LDA gives a neutral vacancy on the Si sublattice (site 2 of 3) in triclinic Zn₄Si₃GeN₈ (space group P1, no. 1) (32-atom cell, μi = μi(pure element)) (remark: doubtful: it includes the strain energy of another functional's geometry) a formation energy of 12.10 eV.

PBE predicts that a neutral vacancy on the W sublattice in monoclinic MoWSi₄ (space group C2/m, no. 12) (36-atom cell, μi = μi(pure element)) (remark: doubtful: it includes the strain energy of another functional's geometry) has a formation energy of 2.99 eV.

PET-MAD-S 1.6 (machine-learned potential) gives neutral Ge on the Se site (next to 3 Sb) in rhombohedral GeSb₂Se₄ (space group R3m, no. 160) (28-atom cell, μi = μi(pure element)) (remark: doubtful: it includes the strain energy of another functional's geometry) a formation energy of 1.14 eV.

MACE-MPA-0 (machine-learned potential) gives a neutral Si self-interstitial in rhombohedral SiGe (space group R3̄m, no. 166) (in the germanium-rich limit, using a cell of 64 atoms) a formation energy of 2.88 eV.